First-principles data

KSnS3 (potassium tin sulfide) (P-1, no. 2); r²SCAN; hole effective mass (harmonic mean over directions): 1.724 m₀
ordered Zn0.25Cd0.75Te (R3m, no. 160); PBEsol; hole effective mass (harmonic mean over directions): 0.148 m₀; shear modulus (VRH average): 15.64 GPa; Young's modulus (Voigt–Reuss–Hill average): 41.82 GPa; single-crystal elastic constant C11: 66.31 GPa; single-crystal elastic constant C12: 31.47 GPa
Ba2CdAl2O6 (C2/m); BEEF-vdW (remark: doubtful); hole effective mass (harmonic mean over directions): 1.928 m₀
Mg2PH (R-3m, no. 166); PBEsol (remark: doubtful); hole effective mass (harmonic mean over directions): 0.463 m₀
Pb3CdSe4 (lead cadmium selenide) (C2/m, no. 12); LDA; hole effective mass (harmonic mean over directions): 0.198 m₀; shear modulus (VRH average): 27.55 GPa; Young's modulus (Voigt–Reuss–Hill average): 71.98 GPa; VRH Poisson's ratio: 0.306; speed of sound (longitudinal, polycrystalline): 3.417 km/s
Li-Ti-Ru-Bi compound LiTiRuBi (F-43m, no. 216); optPBE-vdW; hole effective mass (harmonic mean over directions): 0.769 m₀; shear modulus (VRH average): 37.76 GPa; Young's modulus (Voigt–Reuss–Hill average): 102.4 GPa; single-crystal elastic constant C11: 157.3 GPa; single-crystal elastic constant C12: 99.01 GPa
Ga4AlBN6 (R3, no. 146); PBEsol; hole effective mass (harmonic mean over directions): 0.664 m₀; shear modulus (VRH average): 124.5 GPa; Young's modulus (Voigt–Reuss–Hill average): 311.7 GPa; single-crystal elastic constant C11: 389.6 GPa; single-crystal elastic constant C12: 138.5 GPa
LaSbO4 (lanthanum orthoantimonate) (I4_1/a, no. 88); PBEsol; hole effective mass (harmonic mean over directions): 3.721 m₀; shear modulus (VRH average): 29.41 GPa; Young's modulus (Voigt–Reuss–Hill average): 81.62 GPa; single-crystal elastic constant C11: 197.1 GPa; single-crystal elastic constant C12: 119.3 GPa